Computed values

crystal, case, functional, remark, "effective phonon energy (charge +1, along the +1/0 configuration coordinate) [meV]", "relaxation energy (charge 0, from the geometry of charge +1) [eV]", "Huang Rhys factor (charge 0, from the geometry of charge +1)", "effective phonon energy (charge 0, along the +1/0 configuration coordinate) [meV]"
baddeleyite-type hafnium oxide, "scandium incorporated on the hafnium sublattice (Sc_Hf), net spin 2 μB at charge +1 and 1 μB at charge 0", DD-r2SCAN, the same atoms are lower as another defect; such values missed their lab check, 29, 1.31, 36, 31